DFT results

underdense amorphous InGaZnO₄ of density 5.24 g/cm³, O atom (neighbours Ga at 1.77 Å (which has 4 O), Zn at 1.96 Å (4 O), Zn at 1.97 Å (4 O); 2.96 Å from the defect) at an O vacancy holding one H (charge +1; as H on metal; the missing O was bonded to 2 Ga and 1 Zn; nearest metals Ga at 1.8 Å, Zn at 2.0 Å, Ga at 2.7 Å, Zn at 3.1 Å and Zn at 3.6 Å)
functional: DFT-r2SCAN
remark: not checked against measurements; a learned potential made the glass; without the cell's charged background, about 0.2 eV higher per unit of positive charge; with the core hole its sign may differ
initial-state O 1s core-level shift (CLS) from the mean O binding energy in the defect-free film: 0.24 eV
change in the atom's initial-state O 1s binding energy on introducing the defect: 0.49 eV